First-principles data

At the r2SCAN meta-GGA level, Mn6CN2 (P-31m, No. 162) (under 15 GPa) (remark: doubtful) shows a M_orb for the most magnetic atomic species of 0.017 μ_B.
At the DD-RSH-CAM level, Pb2Ta2O7 (Fd-3m) (on the lattice of Ca2Ta2O7) shows a calculated bandgap energy of 2.43 eV.
According to r2SCAN+rVV10, lithium trisilicate (Pbcm, No. 57) (-1.6% [100] uniaxial strain) has an energy relative to the unstrained structure of 0.843 meV atom⁻¹ and a stress along the uniaxial loading direction (positive for tension) of -1.412 GPa.
At the r2SCAN meta-GGA level, CaTiIrAl (F-43m) (remark: doubtful) shows a me* of 1.08 mₑ.
At the r2SCAN meta-GGA level, Zr6AuBi2 (P-62m, No. 189) shows an atomic volume of 23.1 A^3/atom.
At the SCAN+rVV10 level, Pb5CdSeTe5 (P3m1, No. 156) (-0.8% (0001) biaxial strain) shows a harmonic mean of the directional hole effective masses of 0.216 mₑ.
According to r2SCAN meta-GGA, Ti6IrCo (I4/mmm, No. 139) ([110], [001] shear strain component = +6.75%) has a DOS within ~0.2 eV of EF of 1.042 states/eV per atom, a spin polarization near the Fermi level of -0.08 % and a max. atomic spin moment ms of 1.358 μ_B.
At the r2SCAN meta-GGA level, Al2Zr2TeSe (P4mm, No. 99) (+1% (110) biaxial strain) shows a calculated bandgap energy of 0.00 eV.